Calculated properties

Compound & Case & Theory & Remark & Result \\
\hline
gaseous TiOCl2 & name: dichlorooxotitanium & CCSD(T)//ωB97X-D3(BJ) & not checked against measurements & IP_vert 11.87 eV; adiabatic IE 11.17 eV; EA_v 2.08 eV; adiabatic electron affinity (AEA) 2.39 eV; anion VDE 2.61 eV \\
gaseous GeH2(OMe2) & name: (dimethyl ether)dihydridogermanium & B2GP-PLYP-D3(BJ)//ωB97X-D3(BJ) & not checked against measurements & IP_vert 8.01 eV; adiabatic IE 7.23 eV; adiabatic electron affinity (anion is a weakly bound complex of fragments) 0.51 eV; anion vertical detachment energy (anion consists of loosely bound fragments) 1.24 eV \\
gaseous N2O & name: nitrous oxide & B2GP-PLYP-D3(BJ)//ωB97X-D3(BJ) & - & IP_vert 13.10 eV; adiabatic IE 13.03 eV \\
gaseous TiCpH2 & name: (cyclopentadienyl)dihydridotitanium & ωB97M-V//ωB97X-D3(BJ) & not checked against measurements & IP_vert 7.57 eV; adiabatic ionization potential with rearrangement of the cation 6.36 eV; EA_v 0.69 eV; adiabatic electron affinity (AEA) 0.98 eV; anion VDE 1.14 eV \\
gaseous Ge(OH)(OtBu) & name: (tert-butoxo)(hydroxo)germanium & ωB97M-V//ωB97X-D3(BJ) & not checked against measurements & IP_vert 9.40 eV; adiabatic IE 9.02 eV; adiabatic electron affinity (AEA) 0.12 eV; anion VDE 0.53 eV \\
gaseous Nb(NtBu)Cl2 & name: (tert-butylimido)dichloroniobium & B2GP-PLYP-D3(BJ)//ωB97X-D3(BJ) & not checked against measurements & IP_vert 7.86 eV; adiabatic IE 7.42 eV; EA_v 1.26 eV \\
gaseous CH2Br & name: bromomethyl radical & PBE0-D3(BJ)//ωB97X-D3(BJ) & not checked against measurements & IP_vert 8.81 eV; EA_v 0.08 eV; adiabatic electron affinity (AEA) 0.73 eV; anion VDE 1.65 eV \\
gaseous Ga(MeCp)Me2 & name: dimethyl(methylcyclopentadienyl)gallium & PBE0-D3(BJ)//ωB97X-D3(BJ) & not checked against measurements & IP_vert 7.92 eV; adiabatic IE 7.32 eV; adiabatic electron affinity (AEA) 0.15 eV; anion VDE 1.17 eV \\
gaseous InMe2(StBu) & name: (tert-butanethiolato)dimethylindium & B2GP-PLYP-D3(BJ)//ωB97X-D3(BJ) & not checked against measurements & IP_vert 8.35 eV; adiabatic IE 7.78 eV; adiabatic electron affinity (AEA) 0.53 eV; anion VDE 1.37 eV \\
gaseous InF2Br & name: bromodifluoroindium & ωB97M-V//ωB97X-D3(BJ) & not checked against measurements & IP_vert 11.64 eV; adiabatic IE 10.96 eV; EA_v 1.26 eV; adiabatic electron affinity (AEA) 2.43 eV; anion VDE 3.47 eV \\
gaseous AsH3 & name: arsine & ωB97M-V//ωB97X-D3(BJ) & - & IP_vert 10.41 eV; adiabatic IE 9.71 eV \\
gaseous GeH2 & name: germylene & B2GP-PLYP-D3(BJ)//ωB97X-D3(BJ) & - & IP_vert 9.43 eV \\
gaseous GaMe(O2CH) & name: (formato)(methyl)gallium & r²SCAN-D4//ωB97X-D3(BJ) & not checked against measurements & IP_vert 7.96 eV; adiabatic IE 6.81 eV; EA_v 0.94 eV; adiabatic electron affinity (AEA) 1.52 eV; anion VDE 2.08 eV \\
gaseous GeH(OMe) & name: hydrido(methoxo)germanium & CCSD(T)//ωB97X-D3(BJ) & not checked against measurements & IP_vert 9.39 eV; adiabatic IE 8.82 eV; EA_v 0.39 eV; adiabatic electron affinity (AEA) 0.60 eV; anion VDE 0.76 eV \\
gaseous Ir(PF3)2 & name: bis(trifluorophosphine)iridium & r²SCAN-D4//ωB97X-D3(BJ) & not checked against measurements & IP_vert 8.18 eV; adiabatic IE 7.54 eV; EA_v 1.82 eV; adiabatic electron affinity (AEA) 2.73 eV; anion VDE 3.31 eV \\
gaseous AsI3 & name: arsenic triiodide & ωB97M-V//ωB97X-D3(BJ) & - & IP_vert 9.08 eV \\
gaseous Cu(NH3) & name: amminecopper & PBE0-D3(BJ)//ωB97X-D3(BJ) & not checked against measurements & IP_vert 5.95 eV; adiabatic IE 5.86 eV; EA_v 0.31 eV \\
gaseous MoSCl3 & name: trichlorosulfidomolybdenum & CCSD(T)//ωB97X-D3(BJ) & not checked against measurements & IP_vert 8.29 eV; adiabatic IE 8.16 eV; EA_v 2.65 eV; adiabatic electron affinity (AEA) 3.08 eV; anion VDE 3.24 eV \\
gaseous SnH3(NH2) & name: amidotrihydridotin & B2GP-PLYP-D3(BJ)//ωB97X-D3(BJ) & not checked against measurements & IP_vert 9.53 eV; adiabatic IE 8.72 eV \\
gaseous HCNH & name: iminomethyl radical & ωB97M-V//ωB97X-D3(BJ) & not checked against measurements & IP_vert 8.84 eV; anion VDE 0.88 eV \\
gaseous ReF4 & name: rhenium tetrafluoride & B2GP-PLYP-D3(BJ)//ωB97X-D3(BJ) & not checked against measurements & IP_vert 10.82 eV; adiabatic IE 9.74 eV; EA_v 2.96 eV \\
gaseous NbCl5 & name: niobium pentachloride & ωB97M-V//ωB97X-D3(BJ) & not checked against measurements & IP_vert 11.31 eV; adiabatic IE 10.20 eV; EA_v 3.06 eV; adiabatic electron affinity (AEA) 3.42 eV; anion VDE 3.63 eV \\
gaseous IrCp(chd) & name: (1,3-cyclohexadiene)(cyclopentadienyl)iridium & PBE0-D3(BJ)//ωB97X-D3(BJ) & not checked against measurements & IP_vert 7.14 eV; adiabatic IE 6.69 eV \\
gaseous Hf(SiH3)(OMe)3 & name: trimethoxo(silyl)hafnium & B2GP-PLYP-D3(BJ)//ωB97X-D3(BJ) & not checked against measurements & IP_vert 8.51 eV; adiabatic IE 7.76 eV \\